Computed values

HSE06-D3(BJ)//r2SCAN+rVV10 with a ωB97M-V cluster correction gives the reaction N-SiH(NMe2)2* + NH2 → N-SiH(NMe2)(NMeCH2)* + NH3 (hydrogen abstraction by a radical; following N-H* + SiH(NMe2)3 → N-SiH(NMe2)2* + HNMe2; the grafted Si is bonded to one NH of the surface) on NH₂/NH-terminated β-Si₃N₄(0001) (6.0 and 6.0 nm⁻², respectively) (slab area 1.50 nm² per cell) (remark: not checked against measurements; a lower path may exist) an activation barrier (from the adsorbed state) of 0.10 eV, a transition-state energy (relative to the separated reactants) of 0.13 eV, a reverse barrier (from the adsorbed products) of 1.05 eV and an overall barrier (largest rise from any state to a later one, desorption included) of 0.17 eV.

HSE06-D3(BJ)//r2SCAN+rVV10 with a CCSD(T) cluster correction predicts that the etch step (*O)SiF3 + FNO(g) → *ONO + SiF4(g) (FNO breaking the last Si-O back bond; once the site has reacted with 2 HF) on OH-terminated SiO₂(101) (α-cristobalite, single silanols, 4.9 OH nm⁻²) (supercell cross-section 1.63 nm²) (remark: r2SCAN+rVV10 missed its lab check on barriers; a lower path may exist; the saddle may be that of another motion) has an activation barrier (from the adsorbed state) of 0.61 eV, a transition-state energy (relative to the separated reactants) of 0.15 eV and a reverse barrier (from the adsorbed products) of 0.37 eV.